{"formula": "Na4DyEr3Se8", "sg": "R-3m", "xc": "r2SCAN+rVV10", "basal-plane hole effective mass [m₀]": 0.52, "m_h* along c [m₀]": 3.0}
{"formula": "strontium pyroniobate", "sg": "Cmcm, orthorhombic", "xc": "r2SCAN shifted to the HSE06 gap", "n_∞": 2.08, "optical dielectric constant": 4.32, "refractive index at a wavelength of 589 nm": 2.14, "optical anisotropy Δn in the long-wavelength limit": 0.062, "birefringence Δn at 589 nm": 0.068, "constringence": 25, "experiment": "Sr2Nb2O7 (Cmc21): refractive index 2.06 (at 589 nm, least principal value)"}